DFT results

crystal	symmetry	theory	remark	energy of mixing from PbCdSn2Se4 and PbCdSn2S4 in the C2/m structure [meV/atom]
Cd1 Pb1 S1 Se3 Sn2	#8	PET-MAD-S 1.6 (machine-learned potential)	doubtful: the cell and its end members may not have kept one structure	2.576